Calculated properties

1. Zr2InC in No. 160, in the unit cell of Nb2InC: BEEF-vdW electronic density of states near the Fermi level (within about 0.2 eV) 0.339 states/eV per atom, average band velocity magnitude at EF 4.543 10⁵ m/s